First-principles data

Task: estimate the DFT-r2SCAN result for the V_Mo–P complex in Mo3Si (space group #223) (P adjacent to 6 Mo and 3 Si).
Answer: vibrational energy ħω of P in the fixed host (lowest of three modes) 11 meV, vibrational energy ħω of P in the fixed host (middle of three modes) 34 meV and vibrational energy ħω of P in the fixed host (highest of three modes) 55 meV

Task: estimate the DFT-r2SCAN result for interstitial P in Ni2Al3 (space group P-3m1) (another low site, P takes a site of Al and pushes that atom out, P next to 5 Ni and 4 Al, host Al displaced off the lattice sites, 0.19 Å from the nearest ideal Al site).
Answer: vibrational energy ħω of P in the fixed host (lowest of three modes) 22 meV, vibrational energy ħω of P in the fixed host (middle of three modes) 34 meV and vibrational energy ħω of P in the fixed host (highest of three modes) 38 meV

Q: What does DFT-r2SCAN give for an interstitial phosphorus atom in RhSi (space group #62) (competing low-energy geometry, P_Si plus the kicked-out Si in an off-lattice position, P coordination: 6 Rh + 1 Si, d(P–nearest ideal Si site) = 0.21 Å)?
A: The vibrational energy ħω of P in the fixed host (lowest of three modes) is 37 meV, the vibrational energy ħω of P in the fixed host (middle of three modes) is 40 meV and the vibrational energy ħω of P in the fixed host (highest of three modes) is 45 meV.